DFT results

one H2O molecule on free-standing monolayer h-BN with a triangular nine-atom hole (six B and three N) whose 9 rim atoms each carry one H / rev-vdW-DF2 on r2SCAN+rVV10 geometries (remark: r2SCAN+rVV10 missed its lab check on the few such cases measured; the top lies outside the opening, and another way may avoid it; partly strain, at r2SCAN+rVV10's lattice constant) / barrier to pass through the sheet from its deepest physisorption well 0.202 eV / ΔE‡ (in-pore well → highest point of the path through) 0.203 eV